Calculated properties

hexagonal diamond Si (space group P63/mmc), +1.5% biaxial strain in the (10-10) plane / DFT (LDA) / E(ε) − E(0): 5.870 meV/atom / avg. in-plane stress (+ = tension): 3.075 GPa
Ba3PtO4 (space group I4/mmm, No. 139), biaxial ε∥ = -1%, (001) plane / DFT (LDA) / E(ε) − E(0): 3.951 meV/atom / avg. in-plane stress (+ = tension): -3.724 GPa
LiVCoAl (space group F-43m, No. 216), biaxial ε∥ = -2.4%, (001) plane / PET-OMat-S (machine-learned potential) / E(ε) − E(0): 11.08 meV/atom / avg. in-plane stress (+ = tension): -6.301 GPa
chalcopyrite AgGaS2, +3% biaxial strain in (110), no Poisson relaxation / DFT-r2SCAN / E(ε) − E(0): 17.26 meV/atom / avg. in-plane stress (+ = tension): 4.003 GPa
reidite (ZrSiO4), biaxial ε∥ = +0.8%, (001) plane / PET-OMAD-S+D3(BJ) (machine-learned potential) / E(ε) − E(0): 1.875 meV/atom / avg. in-plane stress (+ = tension): 3.873 GPa
L12 CrPd3, uniaxially strained by -1.5% along [001] / DFT-HSE06 (remark: doubtful) / E(ε) − E(0): -2.997 meV/atom / stress along the uniaxial loading direction (positive for tension): 0.544 GPa
Ba3InO (space group Pm-3m), +3% biaxial strain in the (001) plane, other dimensions held / SevenNet-l3i5 (machine-learned potential) / E(ε) − E(0): 10.38 meV/atom / avg. in-plane stress (+ = tension): 1.458 GPa
B1 ZnO, uniaxially strained by -1% along [001] / AM05 / E(ε) − E(0): 0.508 meV/atom / stress along the uniaxial loading direction (positive for tension): -1.778 GPa
Ta3Mn3Ir3Al2Tl (space group Imm2, No. 44), biaxial ε∥ = -1.5%, (001) plane / r2SCAN+rVV10+SOC / E(ε) − E(0): 8.191 meV/atom / avg. in-plane stress (+ = tension): -6.060 GPa
InSb-I, uniaxially strained by -2% along [110] / DFT-r2SCAN / E(ε) − E(0): 2.651 meV/atom / stress along the uniaxial loading direction (positive for tension): -1.231 GPa
KCuO (space group I4/mmm), -3% biaxial strain in the (001) plane / SevenNet-l3i5 (machine-learned potential) / E(ε) − E(0): 9.344 meV/atom / avg. in-plane stress (+ = tension): -2.592 GPa
IrAsTe (space group Pmn21, No. 31), biaxial ε∥ = -2%, (100) plane / SCAN+rVV10 / E(ε) − E(0): 16.83 meV/atom / avg. in-plane stress (+ = tension): -6.935 GPa
WNi4 (space group I4/m, No. 87), uniaxially strained by -2% along [100] / CHGNet 0.3.0 (machine-learned potential) / E(ε) − E(0): 1.599 meV/atom / stress along the uniaxial loading direction (positive for tension): -2.240 GPa
chalcopyrite-type CuPN2, biaxial ε∥ = -1.6%, (110) plane / DFT-PBEsol / E(ε) − E(0): 6.752 meV/atom / avg. in-plane stress (+ = tension): -7.236 GPa
rock salt MgSe, biaxial ε∥ = +1.5%, (110) plane / PET-OMAD-S+D3(BJ) (machine-learned potential) / E(ε) − E(0): 3.899 meV/atom / avg. in-plane stress (+ = tension): 2.086 GPa
CaZnP (space group C2/m, No. 12), +3% strain along [010], no Poisson relaxation / DFT (LDA) / E(ε) − E(0): 5.948 meV/atom / stress along the uniaxial loading direction (positive for tension): 3.219 GPa
NaCl-type SnSe, uniaxially strained by -3% along [111] / optPBE-vdW / E(ε) − E(0): 3.728 meV/atom / stress along the uniaxial loading direction (positive for tension): -1.362 GPa
MgAlIn2 (space group I-4m2, No. 119), +3% biaxial strain in (001), no Poisson relaxation / MACE-MPA-0 (machine-learned potential) / E(ε) − E(0): 10.76 meV/atom / avg. in-plane stress (+ = tension): 2.397 GPa
Cd3HgSb4As4 (space group R3m, No. 160), biaxial ε∥ = +3%, (0001) plane / DFT-PBEsol (remark: doubtful) / E(ε) − E(0): 10.71 meV/atom
Rh2Cu3 (space group R-3m, No. 166), biaxial ε∥ = +1%, (0001) plane / PET-MAD-S 1.6 (machine-learned potential) / E(ε) − E(0): 2.379 meV/atom / avg. in-plane stress (+ = tension): 2.966 GPa
TiSiC2 (space group P-4m2, No. 115), uniaxially strained by +0.8% along [100] / DFT-PBEsol / E(ε) − E(0): 0.656 meV/atom / stress along the uniaxial loading direction (positive for tension): 2.289 GPa
GaAlO2 (space group R-3m), -1.2% uniaxial strain along [1-100] / DFT-HSE06 / E(ε) − E(0): 1.598 meV/atom / stress along the uniaxial loading direction (positive for tension): -4.182 GPa
GaAl2PAs2 (space group P3m1, No. 156), biaxial ε∥ = +1.2%, (0001) plane / PBEsol+D3 / E(ε) − E(0): 3.294 meV/atom / avg. in-plane stress (+ = tension): 2.001 GPa
YScInN3 (space group P3m1), -2.25% biaxial strain in the (10-10) plane, other dimensions held / SG4 / E(ε) − E(0): 19.46 meV/atom / avg. in-plane stress (+ = tension): -11.31 GPa